Within r2SCAN+rVV10, sphalerite-type Al0.75Sc0.25N with Ca and Ti occupying 8.33% and 8.33% of the cation sublattice, respectively (stress-free, one quasi-random Al28Sc12Ti4Ca4N48 cell) is found to have a mean Bader charge on Al atoms of 2.48 e, a mean Bader charge on Sc atoms of 1.85 e, a mean Bader charge on Ca atoms of 1.42 e, a mean Bader charge on Ti atoms of 2.01 e and a mean Bader charge on N atoms of -2.19 e.

The etch step (*O)3Si(OH) + HF(g) + NH3(g) → (*O)2SiF(OH) + *OH + NH3(g) (HF breaking the Si-O back bond, with NH3 as the proton's relay) on OH-covered amorphous SiO2 (4.1 nm⁻²) (at a site where one Si atom starts bonded to O at 1.60, O at 1.63, O at 1.64, O at 1.64 Å, 1.45 nm² cell) was studied in RPBE//r2SCAN+rVV10 (remark: not checked against measurements; a proton is already shared or passed in the adsorbed state; one patch of a glass that a learned potential made; one site of one small amorphous model; the surface is metastable, as it has a lower form), where its combined adsorption energy of the two reactant molecules before reaction (negative = exothermic) equals -1.20 eV.